Computed values

At the RPBE on rescaled r2SCAN geometries level, a self-supporting film (orientation (100), thickness 0.77 nm) of cubic Ir in Fm-3m, #225 (4 atomic layers thick, top surface covered by an ordered nitrogen overlayer at 6.7 atoms nm⁻², T = 300 K, current ∥ [001]) (remark: not checked against measurements) shows a ballistic-limit G/W (chemical potential shift Δμ = -0.2 eV) of 14.4 G₀/nm, a ballistic-limit G/W (chemical potential shift Δμ = -0.1 eV) of 14.6 G₀/nm, a ballistic-limit G/W (chemical potential shift Δμ = +0.1 eV) of 13.6 G₀/nm and a ballistic-limit G/W (chemical potential shift Δμ = +0.2 eV) of 15.1 G₀/nm.
According to r²SCAN, a self-supporting film (orientation (100), thickness 1.07 nm) of cubic Cu in Fm-3m, #225 (d = 6 ML, current parallel to [011], T = 300 K) (remark: not checked against measurements) has a ballistic conductance per unit width of 15.8 G₀/nm, a ballistic conductance per unit cross-sectional area of 1.14 ×10¹⁵ S/m², a ballistic conductance per unit area normalised by its bulk value of 0.971 and an electrical conductivity normalized to the bulk value for the same constant relaxation time of 0.861.
At the RPBE on rescaled r2SCAN geometries level, a self-supporting film (orientation (110), thickness 1.75 nm) of cubic Rh in Fm-3m, #225 (d = 13 ML, current parallel to [001], T = 300 K) (remark: not checked against measurements; functionals differ widely on its moments) shows a ballistic conductance per unit width of 32.2 G₀/nm, a ballistic conductance per unit cross-sectional area of 1.41 ×10¹⁵ S/m², a ballistic conductance per unit area normalised by its bulk value of 0.606 and an electrical conductivity normalized to the bulk value for the same constant relaxation time of 0.394.
At the RPBE on rescaled r2SCAN geometries level, a self-supporting film (orientation (11-20), thickness 0.49 nm) of hexagonal MoP in P-6m2, #187 (d = 3 ML, current parallel to [0001], T = 300 K) (remark: not checked against measurements) shows a ballistic-limit G/W (chemical potential shift Δμ = -0.2 eV) of 2.11 G₀/nm, a ballistic-limit G/W (chemical potential shift Δμ = -0.1 eV) of 1.49 G₀/nm, a ballistic-limit G/W (chemical potential shift Δμ = +0.1 eV) of 2.40 G₀/nm and a ballistic-limit G/W (chemical potential shift Δμ = +0.2 eV) of 2.59 G₀/nm.
According to r²SCAN, a self-supporting film (orientation (111), thickness 0.73 nm) of cubic Mo in Im-3m, #229 (8 atomic layers thick, top surface covered by an ordered chlorine overlayer at 5.8 atoms nm⁻², T = 300 K, current ∥ [10-1]) (remark: not checked against measurements) has a ballistic-limit G/W (chemical potential shift Δμ = -0.2 eV) of 5.85 G₀/nm, a ballistic-limit G/W (chemical potential shift Δμ = -0.1 eV) of 5.98 G₀/nm, a ballistic-limit G/W (chemical potential shift Δμ = +0.1 eV) of 4.86 G₀/nm and a ballistic-limit G/W (chemical potential shift Δμ = +0.2 eV) of 3.33 G₀/nm.
According to RPBE on rescaled r2SCAN geometries, a self-supporting film (orientation (100), thickness 1.04 nm) of cubic AlRu in Pm-3m, #221 (conduction along [011] at 300 K, ordered array of 5.6 chlorine adatoms per nm² on the upper face of 7 atomic layers ending in aluminum on both sides) (remark: not checked against measurements) has a ballistic-limit G/W (chemical potential shift Δμ = -0.2 eV) of 12.6 G₀/nm, a ballistic-limit G/W (chemical potential shift Δμ = -0.1 eV) of 11.8 G₀/nm, a ballistic-limit G/W (chemical potential shift Δμ = +0.1 eV) of 8.45 G₀/nm and a ballistic-limit G/W (chemical potential shift Δμ = +0.2 eV) of 7.76 G₀/nm.
According to PBEsol + non-self-consistent spin-orbit coupling on rescaled r2SCAN geometries, a self-supporting film (orientation (100), thickness 1.11 nm) of cubic W in Im-3m, #229 (d = 7 ML, current parallel to [001], T = 300 K) (remark: not checked against measurements; the relaxation wasn't fully converged; functionals differ widely on its moments) has a ballistic conductance per unit width of 9.55 G₀/nm, a ballistic conductance per unit cross-sectional area of 0.670 ×10¹⁵ S/m², a ballistic conductance per unit area normalised by its bulk value of 0.752 and an electrical conductivity normalized to the bulk value for the same constant relaxation time of 0.341.
According to PBEsol on rescaled r2SCAN geometries, a self-supporting film (orientation (111), thickness 0.71 nm) of cubic Al3Sc in Pm-3m, #221 (3 atomic layers thick, top surface covered by an ordered oxygen overlayer at 3.5 atoms nm⁻², T = 300 K, current ∥ [1-21]) (remark: not checked against measurements) has a ballistic-limit G/W (chemical potential shift Δμ = -0.2 eV) of 3.91 G₀/nm, a ballistic-limit G/W (chemical potential shift Δμ = -0.1 eV) of 3.93 G₀/nm, a ballistic-limit G/W (chemical potential shift Δμ = +0.1 eV) of 3.19 G₀/nm and a ballistic-limit G/W (chemical potential shift Δμ = +0.2 eV) of 3.31 G₀/nm.
At the PBEsol on rescaled r2SCAN geometries level, a self-supporting film (orientation (001), thickness 0.78 nm) of tetragonal MoSi2 in I4/mmm, #139 (6 atomic layers, Si termination top and bottom, bulk-truncated d_12(Si–Mo) = 1.29 Å, ordered F adatoms (9.7 nm⁻²) on the top face only, 300 K, I ∥ [010]) (remark: not checked against measurements) shows a ballistic-limit G/W (chemical potential shift Δμ = -0.2 eV) of 5.36 G₀/nm, a ballistic-limit G/W (chemical potential shift Δμ = -0.1 eV) of 5.20 G₀/nm, a ballistic-limit G/W (chemical potential shift Δμ = +0.1 eV) of 8.03 G₀/nm and a ballistic-limit G/W (chemical potential shift Δμ = +0.2 eV) of 5.88 G₀/nm.
At the RPBE on rescaled r2SCAN geometries level, a free-standing 3.07 nm thick (100) film of NiSi in Pnma (48 atomic layers, both faces Si-terminated and cut 0.87 Å above the next Ni layer, 300 K, current along [001]) (remark: not checked against measurements) shows a ballistic-limit G/W (chemical potential shift Δμ = -0.2 eV) of 14.7 G₀/nm, a ballistic-limit G/W (chemical potential shift Δμ = -0.1 eV) of 15.5 G₀/nm, a ballistic-limit G/W (chemical potential shift Δμ = +0.1 eV) of 16.5 G₀/nm and a ballistic-limit G/W (chemical potential shift Δμ = +0.2 eV) of 16.9 G₀/nm.
At the r²SCAN level, a self-supporting film (orientation (110), thickness 0.99 nm) of tetragonal Al2Cu in I4/mcm, #140 ([001] transport at 300 K, 9-atomic-layer slab with two Al-terminated surfaces, each cleaved 1.35 Å above the underlying Al layer, top side carrying an ordered H adlayer of 4.9 × 10¹⁴ atoms/cm²) (remark: not checked against measurements) shows a ballistic conductance per unit width of 8.76 G₀/nm, a ballistic conductance per unit cross-sectional area of 0.687 ×10¹⁵ S/m², a ballistic conductance per unit area normalised by its bulk value of 0.616, an electrical conductivity normalized to the bulk value for the same constant relaxation time of 0.401 and a fraction of the adsorbate-free film's ballistic conductance along the same lattice direction of 0.753.